Computed values

baddeleyite (ZrO2), defect pair of a Cl-on-O substitution and a Sr-on-Zr substitution (Cl_O–Sr_Zr) by DFT-r2SCAN => binding energy for (Cl_O-Sr_Zr)^{-} from Cl_O^{+} + Sr_Zr^{2-} (positive = bound) 1.02 eV, binding energy for (Cl_O-Sr_Zr)^{2-} from Cl_O^{0} + Sr_Zr^{2-} (positive = bound) 0.83 eV
rhombohedral LaAlO3 [R-3c], vacancy of Al next to a vacancy of O by DFT-HSE06 (remark: the host may rearrange around v_Al–v_O(+3); the host may rearrange around v_Al(+2); a lower state of v_Al(+2) may be missing; a level of v_Al–v_O may be missing) => binding energy for Fermi level at the valence band maximum (positive = bound) 0.81 eV